First-principles data

(-111)-oriented monoclinic HfO2 with a bare surface, band of the Hf-N stretch of N bonded to two C and Hf (mixed with the torsion of CH3 bonded to N; one mode per cell) at the reacting site after the step SiMe2(NMe2)2 → SiMe2(NMe2)* + NMe2*, 1.3 nm² cell; DFT (PBEsol) (remark: such values missed their lab check in r2SCAN+rVV10; the product may have lower forms; less sure, as it couples to atoms that were held); ν̃_harm 307 cm⁻¹